First-principles data

Ga4PtY (space group Cmcm, No. 63) | hybrid DFT (HSE06) | calculated energy band gap: 0.00 eV